Calculated properties

1. decomposition of surface-bound CH3NH to surface-bound CH3N and hydrogen adatom on Mo(111): rev-vdW-DF2 (remark: not checked against measurements) reaction energy for separately adsorbed reactants and products -0.31 eV
2. decomposition of adsorbed star-like C4 to adsorbed CCC and an adsorbed C atom over Si-terminated CoSi2(111), star-C4: three bare carbon atoms around a fourth: optB88-vdW//rev-vdW-DF2 (remark: not checked against measurements; the surface itself rearranges) reaction energy for separately adsorbed reactants and products 0.14 eV